Simulation summary

DFT-HSE06 gives Pca21-phase Hf0.5Zr0.5O2 doped with 3.12% Y and 3.12% Gd (cation-site basis) and containing 1.56% compensating O vacancies (O-site basis) (unstressed, disorder represented by a single Hf15Zr15YGdO63 quasirandom cell) (remark: not checked against measurements) an ε_∞ (mean) of 4.49.
optB88-vdW//rev-vdW-DF2 gives hydrogen adatom on the aluminum-terminated Al3Ti(110) surface (remark: the same calculation in rev-vdW-DF2 missed its lab check) a reaction energy of formation from gaseous H2 of -0.14 eV.
r²SCAN-D4//ωB97X-D3(BJ) predicts that the gas-phase dissociative electron attachment e⁻ + Rh(allyl)2 → Rh(allyl)⁻ + allyl (remark: not checked against measurements) has a thermodynamic threshold (T = 0 K) of 2.27 eV.
r²SCAN+rVV10 predicts that a slab model of the monoclinic HfO2 (001) surface (P21/c, free-standing, 6 cation layers) (26 Å² surface cell, 2 HF added to each of the top and bottom faces) (remark: not checked against measurements; sensitive to the arrangement of H) has a mean bond length of F bound to 1 cation (at the face with the higher vacuum level) of 1.96 Å, a mean Bader charge of F bound to 1 cation (at the face with the higher vacuum level) of -0.73 e, an average bond length of 2-fold coordinated F at the surface with the higher vacuum level of 2.14 Å, a mean QTAIM charge of F coordinated by 2 cations at the surface with the higher vacuum level of -0.76 e, an average bond length of 3-fold coordinated O at the surface with the higher vacuum level of 2.07 Å and a mean QTAIM charge of O coordinated by 3 cations at the surface with the higher vacuum level of -1.29 e.
rev-vdW-DF2 gives Al(C2H5)I2(ads) on Al-terminated CuAl2(001), θ phase a minimum Al-Al bond length between adsorbate and surface of 2.57 Å, a shortest I-Al distance (adsorbate I, surface Al) of 2.81 Å, a length of the Al–C bond in the adsorbed state of 1.98 Å, a r(C–C) within the adsorbate of 1.54 Å and a length of the longest Al-I bond within the adsorbed species of 2.75 Å.
ωB97M-V//r²SCAN+rVV10 with a CCSD(T) cluster correction predicts that the etch step (*O)2SiF2 + H2O(g) → (*O)SiF2(OH) + *OH (H2O breaking the Si-O back bond; once the site has reacted with 1 HF) on amorphous SiO2 surface bearing 4.1 OH per square nanometre (1.45 nm² cell, Si site starting with 1.57 and 1.57 Å bonds to F and 1.61 and 1.61 Å bonds to O) (remark: not checked against measurements; one patch of a glass that a learned potential made; one site of one small amorphous model; the surface is metastable, as it has a lower form) has an E_ads before reaction (negative = bound) of -0.73 eV and an energy of reaction, separated reactants to product of -0.32 eV.
one-shot HSE06 on r²SCAN+rVV10 orbitals and geometries predicts that a T-phase (P42/nmc) HfO2 (101) film with 6 layers of metal ions and vacuum on both sides (indexed on a 3.6 × 3.6 × 5.2 Å cell, 1×2 cell, bare, doped with 2 Y for Hf and 1 O vacancy per 89 Å² cell, dopants in the second cation layer) (remark: the same calculation in r2SCAN+rVV10 missed its lab check; the doped film is only metastable; the doped film is only metastable with the dopants in the middle) has a segregation energy relative to the middle of the film (negative = favorable) of -0.530 eV per Y.
transition-state theory on ωB97M(2)//PBE0-D3(BJ) predicts that the gas-phase reaction InH3 + HF → InH2F + H2 (remark: not checked against measurements; the barrier from the reactants' complex may be much higher) has a log10 of the pseudo-first-order rate constant in s⁻¹ at 100 Pa of co-reactant and 200 °C of 2.2, a log10 of the pseudo-first-order rate constant in s⁻¹ at 100 Pa of co-reactant and 300 °C of 2.5 and a log10 of the pseudo-first-order rate constant in s⁻¹ at 100 Pa of co-reactant and 400 °C of 2.7.
r²SCAN-D4//ωB97X-D3(BJ) predicts that the ion-pair process e⁻ + BH2(OH2) → [BH2]⁻ + [H2O]⁺ + e⁻ (gas phase) (remark: not checked against measurements; a ground state's spin is unsure; the neutral has a lower form) has a thermodynamic threshold (T = 0 K) of 12.53 eV.
transition-state theory on ωB97M-V//r²SCAN+rVV10 predicts that the reaction N-H* + Ru(EtCp)(dmpd) → N-Ru(EtCp)* + Hdmpd (Ru(EtCp)(dmpd) = (2,4-dimethylpentadienyl)(ethylcyclopentadienyl)ruthenium) on amorphous Si3N4 with 4.3 NH2 and 4.3 NH per nm² (1.16 nm² cell, gas at 10 Pa) (remark: r2SCAN+rVV10 missed its lab check on sticking probabilities; crowded by its periodic images; its edge-sharing tetrahedra may be unusually reactive; one patch of a glass that a learned potential made; the product can fall back, so it assumes a further step that takes 1 s; the saddle may be that of another motion; the slab has a lower form) has a log10(net TOF / s⁻¹) at 150 °C, without competing reactions of -12.7, a log10(net TOF / s⁻¹) at 250 °C, without competing reactions of -9.5, a log10(net TOF / s⁻¹) at 350 °C, without competing reactions of -7.2 and a log10(net TOF / s⁻¹) at 450 °C, without competing reactions of -5.6.
ωB97M-V/SMD//B3LYP-D4 gives aqueous Si-N acid hydrolysis of Si(NH2)2F-NHSiH3 (SiN cluster model) with H3O⁺ (1 further explicit water, etchant at 1 mol/L, associative path) (remark: this method missed its lab check; with so few waters the separated reactants lie too high, so the etchant seems too reactive) a G(INT3, adduct) − G(separated reactants) at 25 °C of -117.5 kJ/mol, a free energy of the Si–N bond-breaking transition state TS4 relative to the isolated reactants at 25 °C of -98.2 kJ/mol and a ΔG_PC relative to isolated reactants (T = 25 °C) of -125.8 kJ/mol.
PBE0-D3(BJ) gives the gas-phase reaction BCl3 + H2O → BCl2(OH) + HCl an enthalpy of reaction at 298 K of -53.4 kJ/mol and a ΔS_rxn at 298 K and 1 bar of 4 J/(mol K).